monoclinic AgCr₂O₇Sc (space group No. 5) / DFT-HSE06 / calculated band gap: 1.5 eV
Cs2DyErSe4 (space group P-3m1) / DFT-HSE06 (remark: 4f levels left out) / calculated band gap: 2.6 eV
trigonal O₆PaPbW (space group No. 163) / DFT-HSE06 / calculated band gap: 1.0 eV
rhombohedral Co₂Fe₃NbO₂₄P₆ (space group No. 146) / DFT-HSE06 / calculated band gap: 3.7 eV